Computed values

MS2 predicts that Y2C electride [R-3m] has an electronic DOS in a window of about ±0.2 eV centered on the Fermi energy of 0.788 states/eV per atom and an avg. Fermi velocity vF of 2.035 10⁵ m/s. SevenNet-l3i5 (machine-learned potential) gives Nb₂Pt [No. 129] an elastic stiffness c44 of 35.32 GPa, a ν_VRH of 0.406, a vL (polycrystal) of 4.390 km s⁻¹, a S-wave velocity of the polycrystalline material of 1.744 km s⁻¹ and a θD^el of 226.1 K. rev-vdW-DF2 predicts that Al₂LaO₆Y [No. 44] (pressurized to 9 GPa) (remark: doubtful) has a reciprocal of the direction-averaged inverse hole effective mass of 1.031 m_0. DD-r2SCANH gives KCl3 [R-3m] a calculated band gap of 5.99 eV.